DFT results

* Ca4Zn3 in R-3m, #166: r2SCAN imaginary part of the interband dielectric function at 0.5 eV 131, imaginary part of the interband dielectric function at 0.75 eV 82, imaginary part of the interband dielectric function at 1 eV 29, imaginary part of the interband dielectric function at 1.25 eV 17, imaginary part of the interband dielectric function at 1.5 eV 11, imaginary part of the interband dielectric function at 2 eV 6.5
* V3MnFe2 in P4/mmm, #123: r2SCAN imaginary part of the interband dielectric function at 3 eV 25, imaginary part of the interband dielectric function at 5 eV 10
* SrCa2Mg in P4/mmm, #123: r2SCAN imaginary part of the interband dielectric function at 3 eV 3.4, imaginary part of the interband dielectric function at 5 eV 2.3
* Hf6PtZn5 in Immm: r2SCAN imaginary part of the interband dielectric function at 3 eV 13, imaginary part of the interband dielectric function at 5 eV 9.0
* Sc2MgAu3 in P4/mmm: r2SCAN imaginary part of the interband dielectric function at 0.5 eV 77, imaginary part of the interband dielectric function at 0.75 eV 37, imaginary part of the interband dielectric function at 1 eV 23, imaginary part of the interband dielectric function at 1.25 eV 13, imaginary part of the interband dielectric function at 1.5 eV 13, imaginary part of the interband dielectric function at 2 eV 11
* TmAu3 in Pmmn, #59: r2SCAN imaginary part of the interband dielectric function at 3 eV 7.4, imaginary part of the interband dielectric function at 5 eV 7.0
* YCuZn4 in Pmma, #51: r2SCAN imaginary part of the interband dielectric function at 3 eV 16, imaginary part of the interband dielectric function at 5 eV 6.0
* Ca2MgZn3Al4 in P-4m2: r2SCAN imaginary part of the interband dielectric function at 3 eV 17, imaginary part of the interband dielectric function at 5 eV 4.2